compound & functional & formation energy [eV per atom] \\
\hline
anti-CdI2-type dititanium monoxide & DFT (r2SCAN) & -1.99 \\